Simulation summary

Within HSE06, YAgTe<sub>2</sub> (No. 160) is found to have a ΔH<sub>f</sub> of -1.13 eV atom⁻¹.
Within r2SCAN+rVV10, CsRb<sub>4</sub>SnP<sub>3</sub> (No. 14) is found to have a ΔH<sub>f</sub> of -0.48 eV atom⁻¹.
Within r2SCAN, Fe8Co3Cu (P4/mmm) is found to have a ΔH<sub>f</sub> of -0.07 eV atom⁻¹.
Within r2SCAN, LiBa<sub>2</sub>ReN<sub>4</sub> (No. 11) is found to have a ΔH<sub>f</sub> of -1.00 eV atom⁻¹.